First-principles data

Crystal; Symmetry; System; Theory; Remark; Result
MgPb3Se2Te2; R3m; -; DFT-r2SCAN; -; "a 4.372 angstrom; cell length c 43.39 angstrom"
Au3SnP7; P21/m, No. 11; antimony atom occupying a tin lattice site, 1 in 4; PET-OMat-S (machine-learned potential); -; ΔE_sub 0.72 eV
SnGe5Si2; Pmm2, No. 25; neutral tin-site vacancy, 32-atom cell; DFT-r2SCAN; -; calculated energy gap between occupied and unoccupied states 0.000 eV
Y3Cu2Ga9; C2/m, No. 12; aluminum atom occupying a gallium lattice site (6-fold site), 1 in 18; r²SCAN+D3(BJ)-ATM; doubtful: the cells may differ in a second way, such as a distortion that only some of them made, so their differences needn't come from the stated change; ΔE_sub -0.03 eV
MoSeTe; Imm2; -; rVV10; -; "directional harmonic mean hole mass ⟨1/m_h*⟩⁻¹ 1.341 m₀; isotropic shear modulus μ (Hill approximation) 26.93 GPa; Hill-averaged Young's modulus 66.95 GPa; ν_VRH 0.243"
HfZrO; P2/m, No. 10; -; DFT-r2SCAN; -; V/N 15.6 Å^3/atom
B2 TiRu; Pm-3m, No. 221; cadmium atom occupying a titanium lattice site, 1 in 16; rev-vdW-DF2; doubtful: it includes the strain energy of another functional's geometry; ΔE_sub 2.25 eV
Hf3CSb; Cmcm, No. 63; -; DFT-PBEsol; -; DOS near E_F (about ±0.4 eV) 0.411 states/eV per atom
tetragonal lead(II) titanate; P4mm, No. 99; silicon atom occupying a lead lattice site, 1 in 8; DFT-PBEsol; -; ΔE_sub 0.35 eV
C15 Laves phase TaV2; -; cadmium atom occupying a tantalum lattice site, 1 in 8; DFT-HSE06; -; ΔE_sub 1.54 eV
Na2TlBiI6; R3, No. 146; neutral iodine-site vacancy (site 1 of 2), 30-atom cell, from the pure elements; DFT-HSE06; doubtful: it includes the strain energy of another functional's geometry; ΔE_f 1.99 eV
LiSrBi; Pnma, No. 62; sodium atom occupying a strontium lattice site, 1 in 8; BEEF-vdW; -; ΔE_sub 1.35 eV